Q: What does ωB97M-V without VV10//ωB97X-D3(BJ) give for gaseous SeEt2 (name: diethylselenium) (remark: not checked against measurements)?
A: The rotationally averaged electronic polarisability in the static limit is 12.1 Å^3.

Q: What does rev-vdW-DF2//r²SCAN+rVV10 give for the reaction Hf(MeCp)2Me(OMe) → C14H19HfO* + H* (by C-H scission; Hf(MeCp)2Me(OMe) = methoxo(methyl)bis(methylcyclopentadienyl)hafnium) at a full inhibitor layer of ethanol (bound by EtOH → C2H5O* + ½ H2; 6.7 per nm²) on W(110) (clean surface) (lateral cell area: 1.48 nm²) (remark: not checked against measurements; an unconfirmed saddle; its electronic state is in doubt; the inhibitors move aside, over an unknown barrier)?
A: The TS energy relative to separated reactants is 2.38 eV, the activation energy from the adsorbed state is 3.02 eV and the TS energy on the inhibited surface relative to that on the uninhibited surface, each at its best site is 4.77 eV.

Task: estimate the ωB97M-V//ωB97X-D3(BJ) result for the metathesis reaction Ta(CH3)3Cl2 + Al(CH3)3 → Ta(CH3)4Cl + Al(CH3)2Cl in the gas phase (remark: not checked against measurements).
Answer: ΔH_rxn at 298 K 20.0 kJ mol⁻¹, Gibbs free energy of the products relative to the reactants at 100 °C and 1 bar 12.0 kJ mol⁻¹, Gibbs free energy of the products relative to the reactants at 200 °C and 1 bar 9.3 kJ mol⁻¹, Gibbs free energy of the products relative to the reactants at 300 °C and 1 bar 6.5 kJ mol⁻¹ and Gibbs free energy of the products relative to the reactants at 400 °C and 1 bar 3.7 kJ mol⁻¹

Q: What does HSE06 give for wurtzite GaN with In on 4.17% of the cation sites (stress-free, one quasi-random Ga46In2N48 cell, single domain) (remark: not checked against measurements)?
A: The stiffness tensor element c11 is 359 GPa, the stiffness tensor element c12 is 132 GPa, the stiffness tensor element c13 is 97 GPa, the stiffness tensor element c33 is 391 GPa and the stiffness tensor element c44 is 98 GPa.